Computed values

Calculations on hexagonal Ga₃Pt₂PdSc₃ (P-62m) with DFT (r2SCAN) yield an average interband ε₂ between 800 and 2500 nm of 23.
With DFT (r2SCAN), we obtain for LaNiRhGaAs (P4/nmm) a density ρ of 8.25 g/cm3.